Computed values

According to r2SCAN+rVV10, LaAg(IO₃)₄ [Cc] has an E_f of -0.91 eV/atom.
According to r2SCAN+rVV10, HfTi₄N₄ (hafnium titanium nitride) [I4/m] has a shear modulus of elasticity of 142 GPa and a modulus of elasticity of 360 GPa.
According to GGA-PBEsol, VMo₃ intermetallic [Fm3̄m] has an E_f of -0.10 eV/atom.
According to r2SCAN meta-GGA, Hf2Ti3Ge4 [P21/c] has an average volume per atom of 16.8 Å3/atom.
According to r2SCAN meta-GGA, ScZrSn intermetallic [P4/nmm] has a K_0 of 84 GPa.
According to r2SCAN meta-GGA, NbIrZn intermetallic [P6̄2m] has a shear modulus of elasticity of 76 GPa and a modulus of elasticity of 204 GPa.
At the r2SCANh level, Zr8O7Se8S [R3] shows a calculated E_gap of 2.53 eV.
According to r2SCAN meta-GGA, the (0 1 1) surface plane of CaMo₅O₈ (calcium molybdenum oxide) [P2₁/c] has a VBM depth below vacuum of 3.75 eV.
At the r2SCAN meta-GGA level, Tm₂RuCd₂ intermetallic [I4/mmm] shows an E_f of -0.43 eV/atom.
According to RPBE, the (01-12) surface of Hf3Zr5N8 [R-3m] has a ΔE_H (RPBE) of -0.25 eV, a DFT-RPBE OH adsorption energy of -1.451 eV and a difference in adsorption energy (H minus OH) calculated with the RPBE functional of 1.20 eV.
At the r2SCAN+rVV10 level, Cd₁₂Zn₃GeSe₁₆ [I4̄3m] shows a ρ_calc of 5.47 g/cm^3, an energy relative to competing phases of 36 meV/atom and an atomization energy per atom of 2.81 eV/atom.
According to r2SCAN meta-GGA, the (1 1 0) surface plane of Rh₁₆Pt₇Ge (rhodium platinum germanide) [Cm] has a surface energy per unit area of 2.32 J m-2.
At the r2SCAN+rVV10 level, the (011̄5) surface plane of Co₃GaSnS₂ (cobalt gallium tin sulfide) [R3̄m] (no spin) shows a surface energy per unit area of 1.19 J m-2.
According to r2SCAN meta-GGA, the (010) surface of HfAs [Cmcm] has a r2SCAN molecular adsorption energy of CO of -2.64 eV.
At the r2SCAN meta-GGA level, La₈Hf₁₅MoIr₁₆ intermetallic [P4̄m2] (no spin) shows an average volume per atom of 22.2 Å3/atom.
According to r2SCAN meta-GGA, Fe3Pt4 [I4/mmm] has an E_f of -0.25 eV/atom.